| crystal | space group | functional | highest polar LO phonon frequency [cm^-1] |
|---|---|---|---|
| KAgSe | P4/nmm | r2SCAN and r2SCAN+rVV10 | 172 |